Calculated properties

DFT (r2SCAN) predicts that an O atom (bonded to 1 In and 2 Ga; 3.39 Å from the defect) at interstitial H (charge -1; as H on metal; nearest metals Ga at 1.6 Å, Zn at 2.5 Å, Zn at 2.8 Å, Ga at 3.1 Å and Ga at 3.2 Å) in amorphous InGaZnO4 (cooled at 270 K/ps) (remark: not checked against measurements; a learned potential made the glass; usually not the lowest form at this charge; without the cell's charged background, about 0.2 eV higher per unit of positive charge; with the core hole its sign may differ) has a ΔEB(O 1s, initial state) with respect to the pristine-film O average of 0.02 eV and an O 1s BE shift (initial state only, same atom, defective minus pristine) of -0.02 eV.